Within rVV10, Hf₃S₄Te₂ in C2/m, no. 12 (+2% biaxial strain in the (100) plane, other dimensions held) is found to have a calculated band gap of 0.00 eV.

Within B3LYP, CdMgSe₂ in R3m, no. 160 (-2.4% uniaxial strain along [0001]) is found to have a calculated band gap of 2.65 eV.

C15 NbCr2 in Fd-3m was studied in PBEsol+DMFT, where its largest lasting moment of a d shell in the paramagnet equals 0.244 μB, its largest instantaneous moment of a d shell equals 2.008 μB and its mass enhancement of the quasiparticles equals 1.262.

Within PBEsol, TaW2MoP4 in P-6m2 is found to have a lowest optical phonon at the zone centre (negative if imaginary) of 98.38 cm⁻¹, a resistivity from phonons at 300 K (in the basal plane) of 18.61 μΩ cm, a resistivity from phonons at 300 K (along c) of 13.19 μΩ cm, an electron-phonon coupling constant λ of 0.305 and an electrons' mean free path at 300 K of 8.385 nm.

Within LDA, AgNi₅ in Cmmm, no. 65 is found to have a net moment of 0.43 μB per atom.

cubic perovskite KO₃Ta was studied in HSEsol, where its calculated band gap equals 3.41 eV. Experiment gives it a band gap of 3.5 eV (perovskite, approximate).

Ca4AuCu in I422 was studied in HSE06, where its volume equals 30.1 Å³ per atom.

IrNi₃Sc₂ in R3̄m, no. 166 was studied in rSCAN, where its calculated band gap equals 0.00 eV.